Simulation summary

According to B3LYP-D4/C-PCM, the Si(OH)3-CH2F cluster (modelling a low-k film, as deposited or after a plasma) undergoing H3O⁺-assisted hydrolysis of its Si-C bond in water (with 3 extra explicit water molecules and 1 M etchant, via an associative route) (remark: this method missed its lab check; probably too high, as the hydronium must stay beside the bond) has a ΔG at 25 °C from the lower to the upper of the two points defining the ωB97M-V barrier of 212.6 kJ/mol.
At the RPBE on rescaled r2SCAN geometries level, a self-supporting film (orientation (0001), thickness 2 nm) of Cu2Al3 [P-3m1] (20 atomic layers thick, Al surface and Cu subsurface layers on each side, 0.95 Å apart before relaxation) (remark: this method missed its lab check on elements' work functions; run without spin, though it may be magnetic) shows a work function Φ of 4.26 eV.